Calculated properties

r2SCAN on HSE06 geometries predicts that an Ag substitutional on Ga in GaAs (charge -1, spin 1/2, about C1 symmetry, nucleus: As with 4 Ga at 2.46 to 2.47 Å, 3.96 Å from the atom with the most spin) (remark: sensitive to the k-mesh; the isotropic part lacks core polarization; in a test radical the isotropic part was over 25% off the all-electron value) has an A_iso(⁷⁵As) of 29.3 MHz and a ⁷⁵As anisotropic hyperfine constant b (A∥ = a + 2b) of 16.7 MHz.